crystal & system & method & remark & result \\
\hline
gaseous tetrakis(diethylamido)hafnium (Hf(NEt2)4) & C atom (bonded to 3 H and C; one of 8 alike), isolated-molecule calculation & r2SCAN+rVV10 & - & bond length C-H 1.09 Å; bond length C-C 1.52 Å \\
an O vacancy with added 2 H near the interface of amorphous Al2O3 on amorphous InGaZnO4 & 5.1 Å into the amorphous Al2O3 from interface 1 & TASK & one site in one model; the passivant doesn't stay bonded at the defect; the same calculation in HSE06 missed its lab check & transition level above valence band of amorphous InGaZnO4 (+4/+2) 1.24 eV \\